DFT results

With scalar-relativistic CCSD(T), we obtain for an isolated pair of neutral Kr and Tc atoms (lowest electronic state found, head-on collision, by centre-of-mass energy) (remark: not checked against measurements) a distance of closest approach at 1 eV of 2.444 angstrom, a distance of closest approach at 10 eV of 1.736 angstrom, a distance of closest approach at 30 eV of 1.451 angstrom, a distance of closest approach at 100 eV of 1.153 angstrom, a distance of closest approach at 300 eV of 0.902 angstrom and a distance of closest approach at 1000 eV of 0.644 angstrom. With rev-vdW-DF2, we obtain for the reaction Al(C2H5)(Cp)* → Al(C2H5)* + (Cp)* on Al-terminated Al3Ta(110) (remark: this method missed its lab check; the saddle has no imaginary mode on a rigid slab) an activation energy (E_a) relative to the adsorbed reactant state of 0.26 eV. With PBE0-D3(BJ)/SMD//B3LYP-D4, we obtain for the H3O⁺-promoted hydrolysis of the Si–N bond of the Si3N4 model cluster SiF3-N(SiH3)2 in water (with 3 extra explicit water molecules and 1 M etchant, via an associative route) (remark: this method missed its lab check; in ωB97M-V/SMD it lies below a neighboring minimum, so is no barrier from that side) a G(TS2, 2 H transfers) − G(separated reactants) at 25 °C of 58.6 kJ mol⁻¹. With PBE0-D3(BJ)//ωB97X-D3(BJ), we obtain for electron-impact dissociative attachment of SiH2Cl gas forming SiHCl and H⁻ (remark: not checked against measurements) a reaction threshold energy from thermochemistry at 0 K of 2.00 eV. Calculations on MoOCl4 adsorbed on (101) surface of α-cristobalite SiO2 with 4.9 Si–H bonds per nm² (slab cell with a surface area of 1.63 nm²) with r²SCAN+rVV10 yield a shortest Mo–H distance between the molecule and the surface (Mo in the molecule, H in the surface) of 2.45 angstrom and an adsorbate net charge from Bader analysis of -0.03 e. Calculations on the gas-phase dissociative ionization e⁻ + AlH2(NEt2) → AlH(NEt2)⁺ + H + 2 e⁻ with PBE0-D3(BJ)//ωB97X-D3(BJ) (remark: not checked against measurements) yield a reaction threshold energy from thermochemistry at 0 K of 9.53 eV. Calculations on the gas-phase dissociative ionization e⁻ + HNMe2 → NMe2⁺ + H + 2 e⁻ (parent molecule: dimethylamine) with B2GP-PLYP-D3(BJ)//ωB97X-D3(BJ) (remark: this method's mean absolute error is over its lab check's limit; a ground state's spin is unsure; the ion is taken intact, though it has a lower isomer) yield a reaction threshold energy from thermochemistry at 0 K of 12.68 eV. With r2SCAN meta-GGA, we obtain for an In atom (bonded to 5 O; 3.12 Å from the defect) at interstitial H (charge -1; as H on metal; nearest metals In at 1.8 Å, In at 2.0 Å, In at 3.1 Å, In at 3.4 Å and In at 3.4 Å) in amorphous In2O3 (remark: not checked against measurements; a learned potential made the glass; usually not the lowest form at this charge; includes a lasting rearrangement of the glass; without the cell's charged background, about 0.2 eV higher per unit of positive charge; with the core hole its sign may differ) an initial-state In 1s core-level shift (CLS) from the mean In binding energy in the defect-free film of 0.02 eV and a defect-induced initial-state shift in the In 1s binding energy of the same atom of -0.11 eV. With r²SCAN+rVV10, we obtain for Ru_5 on ML 1T-HfS2 (lowest-energy 3D or upright configuration) a shortest Ru-Ru internuclear distance in the cluster of 2.44 angstrom, a closest contact with a surface S atom of 2.13 angstrom, a Q_Bader of the cluster of 0.52 e, a sum of the Hirshfeld spin moments of the cluster atoms of 2.2 μB and a binding energy of the cluster to the surface, relative to the free cluster in the same frozen geometry (positive if bound) of 9.09 eV. Calculations on an O atom (bonded to 2 Ga and 2 Zn; 2.70 Å from the defect) at an O vacancy (charge +2; the missing O was bonded to 1 In, 1 Ga and 2 Zn; nearest metals Zn at 2.3 Å, Zn at 2.3 Å, Ga at 2.9 Å, Ga at 3.2 Å and In at 3.7 Å) in amorphous oxide with a metal composition of In:Ga:Zn = 4:2:3 with r2SCAN meta-GGA (remark: such values missed their lab check; a learned potential made the glass; includes a lasting rearrangement of the glass) yield a C_Q(¹⁷O) of 3.91 MHz and a quadrupolar asymmetry parameter η_Q of 0.23. With HSE06 hybrid DFT, we obtain for Sn on Ga's site with added H near the interface of amorphous SiO2 on amorphous InGaZnO4 (6.3 Å into the amorphous InGaZnO4 from interface 1) (remark: one site in one model; shallow levels aren't counted) a stable charge state q for any E_F in the a-InGaZnO4 gap of 2 e. With transition-state theory with Eckart tunneling on ωB97M-V//ωB97X-D3(BJ), we obtain for the gas-phase oxidative addition Ru(CO)4 + SiH2Cl2 → Ru(SiH2Cl)Cl(CO)4 (remark: this method missed its lab check on rates; overstated, as the saddle lies below the reactants; may be far slower at low pressure) a base-10 logarithm of the high-pressure-limit probability of reaction per collision at 100 °C of -4.8, a base-10 logarithm of the high-pressure-limit probability of reaction per collision at 200 °C of -5.1, a base-10 logarithm of the high-pressure-limit probability of reaction per collision at 300 °C of -5.2 and a base-10 logarithm of the high-pressure-limit probability of reaction per collision at 400 °C of -5.3. Calculations on the gas-phase dissociation ScCl2(SMe)⁺ → ScCl2⁺ + SMe with ωB97M-V//ωB97X-D3(BJ) (remark: not checked against measurements) yield a ΔE of dissociation at 0 K of 1.87 eV. With HSE06 on r²SCAN+rVV10 geometries, we obtain for HfO2 + 6.25 at.% Lu + 6.25 at.% Ta (cation basis), orthorhombic Pbca, antipolar (fully relaxed Hf28Lu2Ta2O64 supercell, one special quasi-random structure) (remark: not checked against measurements) a calculated band gap (counting any defect levels) of 5.4 eV. Calculations on the gas-phase reaction SbCl2(NHtBu) → SbCl2 + NHtBu with a collision-limit estimate on PBE0-D3(BJ) (remark: not checked against measurements) yield an upper limit of log10 k∞ (k∞ in s⁻¹) at 200 °C of -8.4, an upper limit of log10 k∞ (k∞ in s⁻¹) at 300 °C of -3.5 and an upper limit of log10 k∞ (k∞ in s⁻¹) at 400 °C of 0.0. With r²SCAN with half a core hole, we obtain for an O atom (of a hydroxyl; neighbours Ga at 1.92 Å (which has 5 O), Zn at 2.07 Å (4 O), In at 2.52 Å (5 O); H at 0.992 Å; 0.99 Å from the defect) at interstitial H (charge +1; as a hydroxyl; nearest metals Zn at 2.3 Å, Ga at 2.4 Å, Zn at 2.7 Å, In at 2.8 Å and Ga at 2.9 Å) in amorphous In-Ga-Zn oxide (In:Ga:Zn = 3:1:2) (remark: such values missed their lab check; a learned potential made the glass) an O K-edge XAS onset shift vs. the same atom in the defect-free structure of 2.52 eV and an O K-edge XAS spectral centroid relative to that of the same atom in the absence of the defect of 1.25 eV. Calculations on a single gas-phase pair of neutral Co and Rb atoms (lowest-energy state found, separate α and β spatial orbitals) with scalar-relativistic r²SCAN yield a N_α − N_β at R = 1.3 Å of 0.00, a N_α − N_β at R = 1.4 Å of 0.00, a N_α − N_β at R = 1.5 Å of 0.00, a N_α − N_β at R = 1.6 Å of 0.00, a N_α − N_β at R = 1.8 Å of 2 and a N_α − N_β at R = 2 Å of 2. Calculations on an O atom (bonded to 2 Ga and 1 Zn at 1.83 to 1.94 Å) in amorphous oxide with a metal composition of In:Ga:Zn = 2:2:1 (non-defective cell, melt-quench realization 2) with LAK on r²SCAN geometries (remark: such values missed their lab check; a learned potential made the glass) yield a C_Q(¹⁷O) of 4.76 MHz. Calculations on adsorbed SiH3SiHSiH3 on the silicon-terminated (111) surface of CoSi2 already bearing 6.3 CH2CHCH2 per square nanometer (lateral cell area: 1.12 nm²) with rev-vdW-DF2 (remark: this method missed its lab check on clean surfaces; the surface itself rearranges; an adsorbed state may be short-lived; the search may have missed a lower arrangement of the layer) yield a reaction energy of formation from gaseous SiH4 and gaseous H2 of 1.08 eV. Calculations on the reaction CCCC* → 2 C2* on Si-terminated tetragonal WSi2(112) with harmonic transition-state theory on r²SCAN+rVV10//rev-vdW-DF2 (remark: the same calculation in rev-vdW-DF2 missed its lab check on barriers; the saddle has no imaginary mode on a rigid slab; the surface itself rearranges) yield a decadic logarithm of the forward rate coefficient in s⁻¹ at 200 °C of -6.1, a decadic logarithm of the forward rate coefficient in s⁻¹ at 300 °C of -2.6, a decadic logarithm of the forward rate coefficient in s⁻¹ at 400 °C of -0.1 and a log10 of the reverse rate constant in s⁻¹ at 300 °C, per site at unit coverages of 4.0. Calculations on an O atom (bonded to 2 In and 1 Ga; 3.73 Å from the defect) at interstitial H (charge -1; as a hydroxyl; nearest metals Zn at 2.6 Å, In at 2.8 Å, In at 2.9 Å, In at 3.1 Å and In at 3.1 Å) in amorphous oxide with a metal composition of In:Ga:Zn = 5:1:3 with LAK on r²SCAN geometries (remark: such values missed their lab check; a learned potential made the glass; metals trap two of the electrons, and in HSE06 such forms are almost never as stable as charge +1; includes a lasting rearrangement of the glass) yield a C_Q(¹⁷O) of 3.96 MHz. With RPBE-D3//r²SCAN+rVV10, we obtain for benzotriazole adsorbed on bare monoclinic ZrO2(-111) (molecular adsorption, coverage 0.75 nm⁻²) an electronic adsorption energy ΔE_ads, exothermic negative of -1.28 eV. Calculations on the reaction Mo(NtBu)2(NMe2)2 → Mo(NtBu)(NMe2)2* + NtBu* (Mo(NtBu)2(NMe2)2 = bis(tert-butylimido)bis(dimethylamido)molybdenum) on clean (110) surface of tungsten (slab cell with a surface area of 1.48 nm²) with r²SCAN+rVV10 (remark: other bonds change too; the saddle covers only part of the step) yield a d_TS(Mo–N) of the bond cleaved in the reaction of 3.57 angstrom and a lower bound on the imaginary frequency of the transition state of 93 cm⁻¹. With r2SCAN meta-GGA, we obtain for a Ga atom (bonded to 5 O; 3.94 Å from the defect) at interstitial H (charge -1; as H on metal; nearest metals Ga at 1.7 Å, Ga at 1.8 Å, Ga at 2.3 Å, Ga at 2.8 Å and In at 3.3 Å) in amorphous ternary oxide containing indium and gallium in a mole ratio of 1 to 5 (remark: not checked against measurements; a learned potential made the glass; usually not the lowest form at this charge; without the cell's charged background, about 0.2 eV higher per unit of positive charge; with the core hole its sign may differ) an initial-state Ga 1s core-level shift (CLS) from the mean Ga binding energy in the defect-free film of 0.15 eV and a defect-induced initial-state shift in the Ga 1s binding energy of the same atom of -0.32 eV. Calculations on Pt3Sb2 (#72) (r²SCAN meta-GGA geometry, axes labelled b, a, c from longest to shortest) with r²SCAN with spin–orbit coupling yield a G/A (ballistic) across (001) of 0.302 ×10¹⁵ S/m², a G/A (ballistic) across (100) of 0.264 ×10¹⁵ S/m², a G/A (ballistic) across (010) of 0.292 ×10¹⁵ S/m², a G/A (ballistic) across (110) of 0.292 ×10¹⁵ S/m², a G/A (ballistic) across (101) of 0.289 ×10¹⁵ S/m² and a G/A (ballistic) across (011) of 0.308 ×10¹⁵ S/m². With PBEsol at r²SCAN's lattice, we obtain for H_i–Na_Zn in zinc-blende ZnS (charge 0, C3v symmetry, local vibrational mode: the highest of 8, mainly a stretch of S-H) a harmonic frequency calculated in the 64-atom host supercell with one k-point of 2498 cm⁻¹. With transition-state theory on r²SCAN+rVV10, we obtain for an isolated W adatom on Ru(0001) covered with 0.25 ML of Cl (remark: not checked against measurements; the adatom is metastable, as it's lower once it enters or rearranges the surface; it has partly or wholly broken a bond of the surface; the slab's magnetism may be an artefact; the added element's arrangement is assumed; the prefactor is assumed, and may be tenfold off) a single-path hopping rate in the most favorable direction at 25 °C of 1.4e-06 s⁻¹, a single-path hopping rate in the most favorable direction at 100 °C of 0.0099 s⁻¹, a single-path hopping rate in the most favorable direction at 250 °C of 260 s⁻¹ and a single-path hopping rate in the most favorable direction at 400 °C of 77000 s⁻¹. Calculations on the aqueous conversion of [Sb(C2H3O2)(OH)2(H2O)] (seesaw, singlet, ligand bound by 1 carboxyl O) to [Sb(C2H4O2)(OH)3] (seesaw, singlet, ligand bound by 1 carboxyl O, protonated at carboxyl O) (balanced by liquid water; ligand, in any protonation state: acetate) with ωB97M-V/SMD//B3LYP-D4 with no outer waters (remark: not checked against measurements) yield a standard Gibbs energy change at 25 °C of 5.5 kJ mol⁻¹. With CCSD(T)//ωB97X-D3(BJ), we obtain for non-resonant production of the Ba⁺/S⁻ ion pair by electron impact on gaseous BaS (remark: not checked against measurements) a reaction threshold energy from thermochemistry at 0 K of 7.39 eV. With r²SCAN+rVV10, we obtain for a free-standing (100) film of 6 cation layers cut from antipolar orthorhombic (Pbca) HfO2 (indexed on a 10.0 × 5.2 × 5.0 Å cell, with 1 NH3 taken up on each face per 26 Å² cell) (remark: not checked against measurements) a γ_surf (mean of both faces, relative to the crystal and free NH3 at 0 K) of 1.3 J m⁻², a ΔE vs. bulk m-phase (P21/c) and free NH3 at 0 K of 377.6 meV per cation, a bulk energy of the parent phase with respect to monoclinic P21/c bulk of 24.0 meV per cation and an energy of adsorption on the initially bare film, per NH3 (negative when energetically favoured) of -1.769 eV. Calculations on an O atom (bonded to 3 In and 1 Zn; 3.74 Å from the defect) at an O vacancy (charge +2; the missing O was bonded to 3 In and 1 Zn; nearest metals In at 2.5 Å, In at 2.5 Å, In at 2.6 Å, Zn at 2.7 Å and In at 3.3 Å) in amorphous oxide with a metal composition of In:Ga:Zn = 10:1:1 with LAK on r²SCAN geometries (remark: such values missed their lab check; a learned potential made the glass) yield a C_Q(¹⁷O) of -0.94 MHz. Calculations on an O atom (bonded to 1 Ga and 2 Zn at 1.80 to 1.94 Å) (the higher in coupling of 2 such) in amorphous oxide with a metal composition of In:Ga:Zn = 1:3:2 (non-defective cell, melt-quench realization 4) with r2SCAN meta-GGA (remark: such values missed their lab check; a learned potential made the glass) yield a C_Q(¹⁷O) of 5.50 MHz and a quadrupolar asymmetry parameter η_Q of 0.42.